Simulation summary

| crystal | symmetry | system | method | remark | result | expt. |
|---|---|---|---|---|---|---|
| Na2O | No. 224 | keeping the Ag2O lattice | PET-OMAD-S+D3(BJ) (machine-learned potential) | - | stiffness matrix element C11 67.13 GPa; stiffness matrix element C12 69.98 GPa; stiffness matrix element C44 25.90 GPa | - |
| SnCuAg2 | No. 6 | -1.2% (001) biaxial strain | r²SCAN | - | average DOS within approximately ±0.2 eV of the Fermi level 0.247 states/eV per atom; mean in-plane stress σ∥ (positive = tensile) -0.996 GPa | - |
| AsTeCl | - | two-dimensional crystal | LDA | - | heat of formation -0.2 eV/atom | - |
| ordered Ga0.5Al0.5Sb | No. 160 | -2.4% (0001) biaxial strain | PBEsol | - | unit cell dimension a 4.239 Å; unit-cell edge length c 21.55 Å; mass density 5.053 g/cm3; mean nearest-neighbour (NN) spacing 2.621 Å; minimum first-shell distance around Al 2.626 Å; distance from aluminum to the furthest atom in its first coordination sphere 2.668 Å | - |
| Ga3NPAs | No. 8 | +1% (001) biaxial strain | PBEsol | - | distance from gallium to the furthest atom in its first coordination sphere 2.445 Å; strain perpendicular to the (001) plane -0.820 % | - |
| InSc2Al3N6 | Amm2 | - | mBJ | - | reciprocal of the direction-averaged inverse hole effective mass 0.713 m0 | - |
| PtHfS4 | No. 115 | - | TPSS | - | average DOS within approximately ±0.2 eV of the Fermi level 0.490 states/eV per atom | - |
| AlSr4SbO8 | No. 12 | - | PBE | - | mass density 5.297 g/cm3; mean nearest-neighbour (NN) spacing 2.120 Å; unit cell dimension a 13.18 Å; unit-cell edge length b 3.957 Å; unit-cell edge length c 7.903 Å; ∠(a, c) of the conventional cell 107.4 deg | - |
| AlTlSb2 | No. 115 | keeping the InAlSb2 lattice | PBE | - | compression modulus 45 GPa | - |
| Y3InN4 | Pm-3m | on the lattice of Sc3InN4 | PET-MAD-S 1.6 (machine-learned potential) | - | modulus of rigidity (Hill average) 176.7 GPa; modulus of elasticity (Hill average) 452.6 GPa; stiffness matrix element C11 738.8 GPa; stiffness matrix element C12 146.6 GPa; stiffness matrix element C44 123.4 GPa | - |
| Pb6SeS2Te3 | No. 157 | keeping the Hg6SeS2Te3 lattice | PBEsol | - | lowest Γ-point phonon frequency excluding acoustic modes (imaginary reported as negative) -46.24 cm^-1 | - |
| FeCo6Ni | Pm | - | PBEsol | doubtful | average DOS within approximately ±0.2 eV of the Fermi level 1.054 states/eV per atom | - |
| TiMgO3 | No. 140 | - | PBE | doubtful | reciprocal of the direction-averaged inverse hole effective mass 0.656 m0 | - |
| ordered AlP0.25As0.75 | No. 160 | - | AM05 | - | mean atomic volume 22 Å³ per atom | - |
| InSbTe3 | No. 12 | - | r2SCAN+rVV10 | doubtful: it includes the strain energy of another functional's geometry | heat of formation -0.3 eV/atom | - |
| ordered Cd0.75Hg0.25Te | No. 6 | +3% [010] uniaxial strain, lateral dimensions fixed | HSE06@PBE | - | calculated minimum direct band gap 0.745 eV | Cd0.75Hg0.25Te (alloy, F-43m): optical gap = 1.15 eV (film, electrodeposited as x = 0.72, annealed at 300 C with Hg loss, optical absorption) |
| Pb3HfZr2O9 | Cmmm | - | SevenNet-l3i5 (machine-learned potential) | - | lowest Γ-point phonon frequency excluding acoustic modes (imaginary reported as negative) -124.1 cm^-1 | - |
| Zr5NbN6 | No. 12 | - | LDA | - | mean atomic volume 11 Å³ per atom | - |
| Si2SeCTe5 | P3m1 | - | rVV10 | - | mass density 5.534 g/cm3; mean nearest-neighbour (NN) spacing 2.756 Å; unit cell dimension a 4.005 Å; unit-cell edge length c 16.96 Å; average first-shell bond length around the Si site 2.926 Å | - |
| AlGaCu2O4 | No. 164 | - | MACE-MPA-0 (machine-learned potential) | - | modulus of rigidity (Hill average) 64.24 GPa; modulus of elasticity (Hill average) 168.8 GPa; stiffness matrix element C11 232.9 GPa; stiffness matrix element C12 79.48 GPa; stiffness matrix element C13 86.84 GPa; stiffness matrix element C33 445.0 GPa | - |
| InGaPAs | Cm | +1.5% biaxial strain in the (001) plane | PET-OMat-S (machine-learned potential) | - | strain-induced change in total energy 3.694 meV per atom; mean in-plane stress σ∥ (positive = tensile) 1.546 GPa | - |
| Al4Ti8CN3 | No. 164 | -1% (0001) biaxial strain | LAK | - | calculated band-gap energy 0.0 eV | - |
| NbTa | Cmmm | on the lattice of NbMo | PBE | - | average DOS within approximately ±0.2 eV of the Fermi level 1.307 states/eV per atom; average Fermi velocity 5.684 10⁵ m/s | - |
| ordered In0.2Ga0.8P | No. 82 | - | PBE | - | reciprocal of the direction-averaged inverse hole effective mass 0.205 m0 | - |